Computed values

With r2SCAN with a full core hole, we obtain for an O atom (neighbours Ga at 1.86 Å (which has 4 O), Zn at 1.99 Å (4 O), In at 2.13 Å (5 O); 1.7 Å from the defect) at an O vacancy (charge +2; the missing O was bonded to 1 In, 1 Ga and 1 Zn; nearest metals Zn at 2.0 Å, In at 2.3 Å, Ga at 2.9 Å, Zn at 3.2 Å and Ga at 3.3 Å) in low-density amorphous structure of InGaZnO$_4$ at 4.75 grams per cubic centimetre (1 eV line broadening, absolute energy scale set by the measured peak of ZnO) (remark: not checked against measurements; a learned potential made the glass) an O K-edge XANES peak height (absolute cross section, peak 1 of 3) of 1.04 Mb, an O K-edge absorption cross section at the 2nd of 3 peaks of 0.47 Mb and an O K-edge XANES peak cross-section (peak 3 of 3) of 0.45 Mb.